Computed values

We ran hybrid DFT (HSE06) on lithium hexafluoroplatinate(IV) (Li<sub>2</sub>PtF<sub>6</sub>) (space group P4<sub>2</sub>/mnm) and found that its calculated band gap E<sub>g</sub> is 4.80 eV.

We ran DFT (r2SCAN) on LiS<sub>2</sub>Y (space group R-3m) and found that its total magnetic moment per atom is 0.00 Bohr magnetons per atom.

We ran DFT (r2SCAN) on Au<sub>2</sub>Nb<sub>2</sub>W (space group I4/mmm) and found that its volume is 17.2 Å3/atom.

When cesium manganese chloride (CsMnCl<sub>3</sub>) (space group R-3m) is calculated with DFT (PBE), the calculated band gap E<sub>g</sub> is 2.29 eV.